compound, system, method, remark, "surface reaction energy ΔE, each adsorbate in its own cell [eV]"
ligand loss from Ir(acac)(CH3C(O)CC(CH3)O)* to give Ir(acac)* and CH3C(O)CC(CH3)O* on Ir(211), acac: acetylacetonate, optB88-vdW//rev-vdW-DF2, this method puts whole depositions too far uphill, -0.21